| crystal | space group | functional | remark | energy relative to the composition-weighted average of CdO and ZnO in their Fm-3m forms [meV/atom] |
|---|---|---|---|---|
| Zn3CdO4 | Pm-3m | DFT (PBE) | doubtful: the cell and its end members may not have kept one structure | 87.98 |
| ZnCd3O4 | Pm-3m | MACE-MPA-0 (machine-learned potential) | doubtful: the cell and its end members may not have kept one structure | 66.48 |